When MgAg<sub>3</sub> (No. 139) is calculated with DFT-LDA, the density of states within about 0.4 eV of the Fermi level is 0.278 states/eV per atom.
We ran r2SCAN meta-GGA on a substitutional P impurity at the S site (next to 4 Hf and 1 Zr) in HfZrGe<sub>2</sub>S<sub>2</sub> (No. 99) (on 1 of 8 sublattice sites) and found that its density of states within about 0.4 eV of the Fermi level is 0.146 states/eV per atom.
We ran GFN1-xTB (tight binding) on NbWS<sub>3</sub>Se (No. 156) and found that its density of states within about 0.4 eV of the Fermi level is 0.535 states/eV per atom.
We ran optB88-vdW on a 2D sheet of niobium(IV) sulfide and found that its density of states within about 0.4 eV of the Fermi level is 0.702 states/eV per atom.